Computed values

r2SCAN+rVV10 gives a polar o-phase (Pca21) Hf0.5Zr0.5O2 (111) film with 10 layers of metal ions and vacuum on both sides (polar axis c, Hf and Zr in alternate planes, with 1 × (F⁻ added on the positive face and O replaced by F on the negative face) per 45 Å² cell) (remark: not checked against measurements) an average bond length d_avg in cation layer 1 counted from the face on the positive side of the polarization of 2.124 Å, an average bond length d_avg in cation layer 2 counted from the face on the positive side of the polarization of 2.139 Å, an average bond length d_avg in cation layer 3 counted from the face on the positive side of the polarization of 2.140 Å, an average bond length d_avg in cation layer 4 counted from the face on the positive side of the polarization of 2.140 Å, an average bond length d_avg in cation layer 5 counted from the face on the positive side of the polarization of 2.140 Å and an average bond length d_avg in cation layer 6 counted from the face on the positive side of the polarization of 2.140 Å.